First-principles data

crystal  case  functional  W–Br distance (bond broken in the reaction) [Å]  Mayer bond order (MBO) of the W–Br bond cleaved during the reaction  Ge–Br separation for the bond created by the reaction [Å]  Ge-Br Mayer bond order (bond formed by the reaction)
the product complex of the gas-phase abstraction WBr5 + GeH3 → WBr4 + GeH3Br  triplet  ωB97X-D3(BJ)  2.72  0.40  2.35  0.85